DFT results

## ordered Zr2Sn0.25Ge0.75 (No. 107)
DFT (LDA) results
remark: doubtful: it includes the strain energy of another functional's geometry
formation energy referenced to the P4/nmm phases of Zr2Ge and Zr2Sn: 17.41 meV atom⁻¹